Q: What does DFT-PBEsol give for MgSm2Y [P4mm]?
A: The net spin moment is 3.29 Bohr magnetons per atom.

Q: What does PET-OMat-S (machine-learned potential) give for Sc6As2PSe3 [C2/m] (uniaxial [100] strain of +2.4%, laterally clamped) (remark: without LO-TO splitting)?
A: The highest-frequency Γ mode without LO–TO splitting is 289 cm-1.

Task: estimate the DFT-PBEsol result for LuSnSbO6 [P312] (remark: doubtful).
Answer: reciprocal of the direction-averaged inverse hole effective mass 2.962 m_0

Q: What does TM give for Ti4PdHg [P4/mmm]?
A: The formation energy per atom is -0.28 eV atom⁻¹.